DFT results

Within r2SCAN+D3(BJ), HfZrSnS2Te3Se (Cm) is found to have a density of states within about 0.4 eV of the Fermi level of 0.224 states/eV per atom, a shear modulus (Hill average) of 15.39 GPa, a Young's modulus (Hill average) of 38.27 GPa, a highest zone-centre vibration of the computed cell of 323.7 cm⁻¹, an energy of mixing from HfZr2S2Te3Se and HfSn2S2Te3Se in the P1 structure of -12.87 meV/atom and a Poisson's ratio (Hill average) of 0.243.